Calculated properties

Formula, Symmetry, Case, Method, Remark, Result
4H-CSi, -, "Ga–Ti complex (GaSi–TiSi), 4H polytype, charge -1, on the Si site with 4 C at 1.89 to 1.90 Å and the Si site with 4 C at 1.88 to 1.89 Å", r2SCAN, such values missed their lab check, "initial-state chemical shift of the silicon 2p binding energy for one atom 3.5 Å from the centre of the defect, referenced to the perfect lattice -0.49 eV; silicon 2p initial-state chemical shift in binding energy, referenced to the perfect lattice and averaged over the 2 atoms in the lower-valued of 2 distinct sets lying 4.1 Å from the centre of the defect -0.47 eV; mean Si 2p BE shift vs. defect-free bulk in the initial-state approximation (2 atoms 4.1 Å from the defect centre, higher-valued of 2 groups at this distance) -0.27 eV; initial-state chemical shift of the carbon 1s binding energy for one atom 4.4 Å from the centre of the defect, referenced to the perfect lattice -0.09 eV; initial-state chemical shift of the silicon 2p binding energy for one atom 4.6 Å from the centre of the defect, referenced to the perfect lattice -0.26 eV"
O at an interstitial site in amorphous Ga-Zn oxide (Ga:Zn = 5:1 at. ratio), -, "at a site where it rests at charge 0 as a peroxide ion, with O bonded to Ga at 1.92 Å, Ga at 2.02 Å, and O bonded to Zn at 1.99 Å, Ga at 2.05 Å", HSE06, "a learned potential made the glass; not checked against measurements, and a related check on crystals missed; the RPA puts such levels lower in energy; one site in one model", trap depth Ec − Et (0/2-) 1.90 eV
Sn-doped SrZrO3 perovskite (6 Sn replacing Zr per 8 f.u.), -, "one quasi-random cell, stress-free, space group P21/m", r2SCAN+rVV10, not checked against measurements, mean bond distance around Sr 2.680 Å; shortest bond distance involving strontium 2.497 Å; effective CN of Sr atoms 8.3; maximum Sr displacement from the ideal position 0.18 Å; mean bond distance around Sn 2.060 Å; shortest bond distance involving tin 2.043 Å
alpha-quartz O2Si, -, "F–S complex (FO–SO), in its lowest form at each charge", HSE06, not checked against measurements, "ΔE_form at ε_vol = -1.5% (hydrostatic), q = -1, EF at VBM 51 meV; ΔE_form at ε_vol = +1.5% (hydrostatic), q = -1, EF at VBM -43 meV; strain-induced shift in formation energy under -2% in-plane biaxial strain on (001), q = -1, EF = E_VBM 170 meV; strain-induced shift in formation energy under +2% in-plane biaxial strain on (001), q = -1, EF = E_VBM -102 meV; change in defect formation energy at -1% strain under uniaxial stress along [100] for charge state -1, most favorable orientation, Fermi level at the VBM 24 meV; change in defect formation energy at +1% strain under uniaxial stress along [100] for charge state -1, most favorable orientation, Fermi level at the VBM -61 meV"
wurtzite AlN, P63mc, "Sc on Al's site next to interstitial N, in its lowest form at each charge", DD-r2SCAN, not checked against measurements, "lowest eigenvalue of the elastic dipole tensor in charge state 0 (positive for lattice expansion) 15.1 eV; median of the three elastic dipole tensor eigenvalues for the defect with charge 0 (positive when the crystal tends to expand) 23.3 eV; elastic dipole tensor, max. principal value (q = 0, > 0 for expansion) 29.5 eV"
bare Cu2O (111) substrate, -, "intact adsorbed aniline, coverage 0.81 per nm²", r2SCAN on r2SCAN+rVV10 geometries, "another termination may be more stable; the surface is metastable, as it has a lower form; includes a rearrangement of the slab", change in vacuum level on adsorption (after minus before) -0.98 eV
wurtzite GaN, P63mc, "Li–Sc complex (LiGa–ScGa), charge -2, atom: N with 2 Ga at 1.87 Å, 1 Sc at 1.98 Å and 1 Li at 2.04 Å, 2.0 Å from the defect", r2SCAN, -, ground-state partial charge on nitrogen from Bader analysis -1.69 e; change in N Bader charge relative to the perfect crystal -0.08 e
"tetragonal ZrO2:La,Mo (P42/nmc, 12.5% La and 6.25% Mo relative to all cations)", -, "stress-free, one quasi-random Zr26La4Mo2O64 cell", HSE06 on r2SCAN+rVV10 geometries, "not checked against measurements; the tetragonal cell is distorted, and is tetragonal only on average", calculated band-gap energy (counting any defect levels) 3.57 eV
"heavily germanium-doped ZnO (P63mc, 2.78% of the zinc replaced, 1.2×10²¹ dopant atoms/cm³)", -, "periodic array of neutral dopants, at the undoped r2SCAN lattice, site symmetry 3m, no spin-orbit coupling", LAK on r2SCAN geometries, "the same calculation in HSE06 missed its lab check; another form is close in energy, and other methods may prefer it", "conductivity effective mass along c (pristine host, rigid-band model, same electron density) 0.549 m₀; conductivity effective mass perpendicular to c (pristine host, rigid-band model, same electron density) 0.567 m₀"
an O vacancy with added H near the interface of amorphous HfO2 on amorphous Al2O3, -, 0.9 Å into the amorphous Al2O3 from interface 1, HSE06, one site in one model; the passivant doesn't stay bonded at the defect; its depth differs with its charge, "net spin moment, q = +2 1 Bohr magnetons; nearest-neighbour distance of the H atom (H–O), q = +2 0.962 Å; IAO atomic charge of H for the defect in charge state +2 0.37 e; max. Hirshfeld spin per atom (Hf, q = +2) 0.44 Bohr magnetons"
interstitial carbon near the interface between nitrided SiO2 and 4H-SiC(11-20), -, "0.9 Å into the 4H-SiC from interface 2, bonded to 1 C + 2 Si at charge +2, bonded to 4 Si at charge -2", HSE06, one site in one model; the defect moves or rebonds away from this site; not converged with the cell's size; this method missed its lab check; includes rebonding, mass-weighted displacement ΔQ between charge states 0 and -2 8.8 amu^½ Å
gaseous Nb(SH)5, -, name: pentakis(sulfanyl)niobium, binary-encounter-Bethe (BEB) theory on G0W0 levels//ωB97X-D3(BJ), not checked against measurements, maximum of the total ionization cross section σ_ion(E) for electron collisions 27.0 Å²; electron energy at which the ionization cross section peaks 60 eV
Ge(100)-(2×1):Br with one Br on each dimer atom, -, "etch step (*Ge)2GeBr2 + Br(g) → (*Ge)GeBr3 + *Ge• (Br• breaking the Ge-Ge back bond; once the site has reacted with 1 Br2), 1.28 nm² cell", HSE06-D3(BJ)//r2SCAN+rVV10, not checked against measurements; includes the strain of a crowded layer; one ligand starts as a bridge to another atom; other bonds change too; without the halogen atom's spin-orbit coupling, E(product) − E(separated reactants) -0.64 eV; minimum ΔE_rxn over the sites sampled (separated reactants → product) -1.46 eV
ZrSiO4, I41/amd, "P on Si's site next to a vacancy of Si, charge 0, spin 1/2, about Cs symmetry, nucleus: Zr with 8 O at 2.11 to 2.26 Å, 2.15 Å from the atom with the most spin", HSE06, the isotropic part lacks core polarization, axial hyperfine parameter b of ⁹¹Zr (defined by A∥ = a + 2b) -0.41 MHz
"slab model of the orthorhombic Pca21 HfO2 (010) surface (free-standing, 6 cation layers)", -, "polar axis c, with 2 × (O added as a peroxide) on each face per 26 Å² cell", PBEsol on r2SCAN+rVV10 geometries, not checked against measurements; the bare film is only metastable, "E_ads per O bound as peroxide (vs. bare film + O2, negative if favorable) 0.041 eV"
a bilayer of α-In2Se3-type In2S3 (fourfold side up) on α-In2Se3-type In2S3 (fourfold side down) in AbBcA BaCcB stacking, -, "under a vertical pressure of 1 GPa, sites lettered from the bottom, anions in capitals", rev-vdW-DF2 with spin-orbit coupling, "not checked against measurements; a layer's own planes slip at some shifts, so it may keep its form only by symmetry", "E_VBM − E_vac (top-side vacuum, k at 0.41 of Γ→K) -5.524 eV; layer-resolved VBM weight (layer 1, numbered bottom to top) 50 %; layer-resolved VBM weight (layer 2, numbered bottom to top) 50 %; Γ-valley conduction band edge Ec relative to the vacuum level on the upper side -4.734 eV; layer-projected weight of the conduction band minimum (CBM) on layer 1 from the bottom 50 %; layer-projected weight of the conduction band minimum (CBM) on layer 2 from the bottom 50 %"